DFT results

We ran GGA-PBEsol on EuCu2Sn2 [C2/m] and found that its mean bond length between the Eu site and its 16 nearest neighbours is 3.439 Å.